Formula  Case  Method  Remark  Relative stability of the Mn_Cu–V_Cu pair (energy above the most stable Mn state there) [eV]
Mn diffusion along the coincidence interface between Cu (111) and the O-terminated (0001) face of α-Al$_2$O$_3$  matched at 13:4 surface cells, rotated by 13.9°, Al2O3 strained by -4.2% and -4.2%  RPBE  the same calculation in r2SCAN missed its lab check; an idealized interface; metastable, as the host can rebuild around the defect  0.00